Calculated properties

formula  space group  case  functional  result
ordered Zr₀.₅Ti₁.₅InN  #156  neutral vacant Zr site (VZr), zirconium-rich environment  DFT (r2SCAN)  E_form 2.6 eV
ScNiIn  P-62m  (11-21) surface, slab: large  DFT (r2SCAN)  r²SCAN adsorption energy of H -0.903 eV; ΔE_ads(CO) at the r²SCAN level -2.01 eV; E_ads(H) − E_ads(CO) (r²SCAN) 1.11 eV
Zr2Mn3Ir  R-3m  (21-31) surface  DFT (r2SCAN)  work function φ 3.6 eV
KCu4AsS4  P21  neutral Cu vacancy, Cu-rich  DFT (r2SCAN)  E_form 0.3 eV